Computed values

* SnC₅Si₂ (#82): SevenNet-0 (machine-learned potential) bulk modulus 244 GPa
* LaGa₄Al (#63), (110) surface plane, 12.9 Å thick layer: DFT (r2SCAN) specific surface energy 0.7 J m-2
* SrRhAs (#198), (001) surface plane, 13.0 Å thick layer: HISS (remark: doubtful: it includes the strain energy of another functional's geometry) specific surface energy 1.1 J m-2
* Zr₃Ta₅C₈ (#12), neutral Ta antisite on the Zr site (Ta_Zr) (site 2 of 2), cell size N_atoms = 48: DFT (PBEsol) DOS within ~0.4 eV of EF 0.282 states/eV per atom
* LaAu₂Zn₂ (#139): WC (remark: doubtful: it includes the strain energy of another functional's geometry) formation enthalpy -0.5 eV atom⁻¹
* Ag₇Al (#71): DFT (PBEsol) lattice parameter a 5.709 Å, cell length b 5.718 Å, lattice parameter c 8.060 Å, density ρ 9.870 g/cc, mean nearest-neighbour distance 2.853 Å, mean bond length at the Al site for 12-fold coordination 2.855 Å
* Sn2GeTe4 (P-1), Bi substituting for Sn, 1 in 10: DFT (r2SCAN) DOS within ~0.4 eV of EF 0.356 states/eV per atom
* Rb3CrO8 (I-42m), Mo substituting for Cr, 1 in 4: DFT (r2SCAN) substitutional energy -0.3 eV
* ordered KPbAs₀.₅Sb₀.₅ (#156), (11-20) surface plane, 8.8 Å thick layer: DFT (r2SCAN) E_vac − E_CBM 2.4 eV
* Bi₄Sb₂Se₄Te₅ (#8), 2D sheet, layer number N = 1: HSE06+D3 mean nearest-neighbour distance 2.903 Å, z_max − z_min of the atomic positions 7.465 Å, lattice parameter a 4.216 Å, cell length b 21.91 Å
* ordered Zr₀.₅Ti₀.₅Pd (#123), (110) surface plane, 8.7 Å thick layer: DFT (r2SCAN) specific surface energy 1.6 J m-2
* TaNb₂W₂Mo (#38): DFT (r2SCAN) theoretical bandgap 0.0 eV
* CaGeSeO₆ (#149): MACE-MPA-0 (machine-learned potential) V/N 12 Å3/atom
* CaMgAu₂ (#123), (110) surface plane, 4.8 Å thick layer: r2SCAN+SOC theoretical bandgap 0.0 eV
* Ni₂AuSn₂ (#156), (11-20) surface plane, 6.4 Å thick layer: DFT (PBEsol) theoretical bandgap 0.0 eV
* La₁₃Zn₂ (#2), substitutional Cd on the Zn site (Cd_Zn), 1 out of 4: HSE12 DOS within ~0.4 eV of EF 0.970 states/eV per atom